Calculated properties

1. FeI3 in P-31m, #162: DFT (r2SCAN) calculated bandgap 0.5 eV
2. Pb3ZnSSe3 in Amm2, #38: mTASK calculated direct band gap 1.595 eV
3. In5N3P2 in R3m, #160: DFT (r2SCAN) ΔEf 0.0 eV/atom
4. HfZrTi2N4 in R3m, #160, at a pressure of 6 GPa: DFT (PBEsol) volume 10 Å³ per atom
5. Ba3N2 in C2/m, #12: EV93 electronic density of states near the Fermi level (within about 0.4 eV) 0.580 states/eV per atom
6. Pd2InTe in P-6m2, #187: DFT (PBEsol) (remark: without LO-TO splitting) ω_max(Γ) 199 1/cm
7. Mg3La4Ag in P4/mmm: hybrid DFT (HSE06) electronic density of states near the Fermi level (within about 0.2 eV) 0.705 states/eV per atom
8. La2GaO2 in I4/mmm: MACE-MPA-0 (machine-learned potential) volume 23 Å³ per atom